Computed values

cementite-type Pd₃P (0 1 0) surface, 3.7 Å film by DFT-r2SCAN (remark: doubtful: it includes the strain energy of another functional's geometry) -> surface energy σ 1.4 J/m²